Calculated properties

PET-OMAD-S (machine-learned potential) predicts that cubic Pt₂CdGa₃ in Pn3̄m has a transverse acoustic velocity v_T in polycrystalline form of 1.236 km/s and a θ_D from the mean sound velocity of 158.4 K.
PW91 gives a (001) film of manganese(II) oxide (film thickness ~11 Å) (remark: not the ground state) a WF of 2.81 eV.